Simulation summary

high-temperature tetragonal NbO(PO$_4$), temperature: 600 by Boltzmann equation in PBEsol → average lattice thermal conductivity at 600 K from the Boltzmann transport equation (PBEsol) 5.82 W m-1 K-1, smallest principal value of the PBEsol BTE lattice thermal conductivity tensor at 600 K 5.02 W m-1 K-1, ratio of highest to lowest directional lattice thermal conductivity at 600 K from the Boltzmann transport equation with PBEsol 1.24, average fractional linewidth Γ/ω at T = 600 K from the phonon BTE with PBEsol force constants 3.2 %, ratio of off-diagonal to total phonon thermal conductivity at 600 K in a PBEsol BTE calculation 8 %